DFT results

Mg4CdTe5 in I-4; DFT-r2SCAN; density 4.13 g/cm3; decomposition energy ΔE_d (compound minus competing phases) 2 meV atom⁻¹; cohesion energy 2.89 eV/atom
K30NaCuF32 in Pm-3m, cubic, no spin; PBE0; density 2.57 g/cm3